{"compound": "Mn₅In₂Al", "space_group": "I4/mmm, tetragonal", "method": "MACE-MPA-0 (machine-learned potential)", "remark": "doubtful: it relaxed to a cell whose proportions differ from the given one's by over 8%", "volume [Å³ per atom]": 15.0}
{"compound": "CsScMnI₆", "space_group": "P312, trigonal", "system": "+1.5% isotropic strain within the (0001) plane", "method": "CHGNet 0.3.0 (machine-learned potential)", "volume [Å³ per atom]": 48.6}
{"compound": "Co₃Ni₂", "space_group": "P4/mmm, tetragonal", "system": "+1.5% isotropic strain within the (110) plane", "method": "MEAM (force field)", "volume [Å³ per atom]": 11.2}
{"compound": "AlB₂P₂Sb", "space_group": "P3m1, trigonal", "method": "vdW-DF3-opt1", "volume [Å³ per atom]": 16.8}
{"compound": "Sc6Zn6SnPb2", "space_group": "C2/m", "method": "SevenNet-l3i5 (machine-learned potential)", "volume [Å³ per atom]": 19.7}
{"compound": "RaSb2O6", "space_group": "P-31m", "method": "GGA-PBEsol", "volume [Å³ per atom]": 16.3}
{"compound": "CrV₂CN₂", "space_group": "Fmmm, orthorhombic", "system": "-0.5% isotropic strain within the (001) plane", "method": "r²SCAN", "remark": "doubtful", "volume [Å³ per atom]": 8.8}
{"compound": "FeV₂S₆", "space_group": "C2/m, monoclinic", "system": "uniaxial strain ε = +2% along [010]", "method": "rev-vdW-DF2", "volume [Å³ per atom]": 16.9}